Simulation summary

In experiments on NbN (phase not stated), the formation enthalpy is -59 kcal/mol (298 K). At the GGA-PBE level, rock salt niobium(III) nitride shows an energy of formation of -0.98 eV/atom.
At the GGA-PBEsol level, InGa2AsBi2 (space group Cm) (remark: doubtful: it includes the strain energy of another functional's geometry) shows an energy of formation of -0.01 eV/atom.
At the PBE+D3 level, ordered In0.25Ga0.75P (space group Amm2) shows an energy of formation of -0.41 eV/atom.
According to GGA-PBEsol, InGa2AlO6 (space group Cm) (remark: doubtful: it includes the strain energy of another functional's geometry) has an energy of formation of -2.07 eV/atom.
According to MACE-MPA-0 (machine-learned potential), MnPt6Si (space group P4/mmm) (remark: not the ground state) has an energy of formation of -0.35 eV/atom.
At the GGA-PBEsol level, SnHfSi2O8 (space group Cm) shows an energy of formation of -2.62 eV/atom.
According to GGA-PBEsol, PtFe5 (space group Cmmm) (remark: doubtful: it includes the strain energy of another functional's geometry) has an energy of formation of -0.05 eV/atom.
At the r²SCAN level, Ge11Si (space group P3m1) (remark: doubtful: it includes the strain energy of another functional's geometry) shows an energy of formation of 0.03 eV/atom.
At the WC level, In2Ga2P3As (space group R3m) (remark: doubtful: it includes the strain energy of another functional's geometry) shows an energy of formation of -0.24 eV/atom.
According to optB88-vdW, BaLaFe2O6 (space group Fm-3m) (FM) (remark: doubtful: it includes the strain energy of another functional's geometry) has an energy of formation of -2.58 eV/atom.
At the LDA level, TaWCo6 (space group P-6m2) shows an energy of formation of -0.29 eV/atom.
According to GGA-PBEsol, Y3AlN4 (space group R-3m) has an energy of formation of -1.57 eV/atom.
According to LDA, half-Heusler LiInGe has an energy of formation of -0.29 eV/atom.
At the rev-vdW-DF2 level, ordered Sn0.25Ge0.75Se (space group Pm) shows an energy of formation of -0.30 eV/atom.
According to PET-MAD-S 1.6 (machine-learned potential), YIn2N3 (space group P-3m1) has an energy of formation of -0.65 eV/atom.
According to GGA-PBEsol, Cd2BiBr (space group P3m1) has an energy of formation of -0.17 eV/atom.
According to PBE+D3(BJ), ordered MoS0.25Se1.75 (space group Pm) has an energy of formation of -0.72 eV/atom.
Measurements on HfSiO4 (hafnon (zircon structure), I41/amd) find a formation enthalpy of -2050.6 kJ/mol, or -3.5422 eV/atom (298 K, drop solution calorimetry). According to r²SCAN, hafnium(IV) silicate (space group P-421m) (remark: doubtful: it includes the strain energy of another functional's geometry) has an energy of formation of -3.24 eV/atom.
According to r2SCAN+D3(BJ), Ge3Si (space group P3m1) has an energy of formation of 0.02 eV/atom.
At the GGA-PBE level, HfW2TiO8 (space group Pmmm) shows an energy of formation of -2.45 eV/atom.
According to RPBE, Mg2PBr (space group R3m) (remark: doubtful: it includes the strain energy of another functional's geometry) has an energy of formation of -0.74 eV/atom.
At the PBE+D3(BJ) level, CdBiS2Br (space group C2/m) (remark: doubtful: it includes the strain energy of another functional's geometry) shows an energy of formation of -0.72 eV/atom.
According to GGA-PBE, CoNi3GeSi3 (space group Pm) (remark: doubtful: it includes the strain energy of another functional's geometry) has an energy of formation of -0.43 eV/atom.
According to GGA-PBE, Sc2InAl2N5 (space group R3m) (remark: doubtful: it includes the strain energy of another functional's geometry) has an energy of formation of -1.27 eV/atom.